crystal  symmetry  method  calculated band-gap energy [eV]  measured
Sc2Se3  P-31m  DFT-HSE06  1.1  Sc2Se3 (Fddd): band gap = 2.13 eV
monoclinic Sr₄ON₂  C2/m  DFT-HSE06  0.6  -